orthorhombic Ra₂PO₂N₂H [P2₁2₁2₁] / r2SCAN+D4 / bulk modulus K 73 GPa
tetragonal Pt-Cu-Au compound PtCu₂Au₅ [P4/mmm], (001)-oriented surface / r2SCAN / E_surf 1.23 J/m^2
NaZr2PS2 [P-3m1] / r2SCAN / theoretical density 4.26 g/cm3 / cohesive energy per atom 5.35 eV atom⁻¹ / electronic DOS g(E_F) 0.259 per eV per atom
hexagonal titanium molybdenum nitride (Ti₉Mo₆N₁₄) [P6₃/mcm], (101̄3)-oriented surface / r2SCAN / vacuum work function 3.45 eV
YHfPt6 [R-3m] / r2SCAN / mean atomic volume 16.6 Å3/atom
monoclinic magnesium zinc oxide (MgZn₂O₃) [Cc] / r2SCAN / net magnetic moment μ 0.00 μB/atom
rhombohedral MgBe₁₂C₅N₂ [R3̄m] / r2SCAN+rVV10 / calculated energy band gap 1.66 eV
monoclinic strontium ruthenium antimonide (Sr₄Ru₇Sb₈) [C2/m] / r2SCAN / mean atomic volume 23.6 Å3/atom
Li2Pd2In [R-3m] / r2SCAN+rVV10 / bulk modulus K 85 GPa
NaLiTlMgSbSe4 [P63mc], (21-30) surface / r2SCAN (remark: perhaps lowered by a distortion) / E_surf 0.35 J/m^2
monoclinic platinum silicide (Pt₅Si₄) [P2₁/m], temperature: 300 / Boltzmann equation in r2SCAN / ⟨Γ/ω⟩ (phonon BTE, r2SCAN, 300 K) 2.31 % / relative coherence contribution to the lattice thermal conductivity at 300 K (BTE, r2SCAN) 7.34 %
LiMgHf2HgB7 [P-3m1] / r2SCAN / net magnetic moment μ 0.00 μB/atom